Ir/Co1/Ni3/Co1/Rh1/Zn1/Ag1 at −2.5% strain by PBEsol -> E$_{strain}$ (magnet + cap) 2.47 J/m2
Rh(substrate)/Co$_2$/Re$_1$/Ag$_1$ strained by +2.2% by PBEsol -> E$_{strain}$ (magnet + cap) 1.53 J/m2
Ru/Co$_3$/Ag$_1$ stack under +0.5% strain by PBEsol -> E$_{strain}$ (magnet + cap) 2.03 J/m2
Pt (substrate)/Co$_2$/Ag$_1$ (cap) by PBEsol -> E$_{strain}$ (magnet + cap) 1.69 J/m2
Os/Co$_4$/Ag$_1$ stack under −2.5% strain by PBEsol -> E$_{strain}$ (magnet + cap) 2.24 J/m2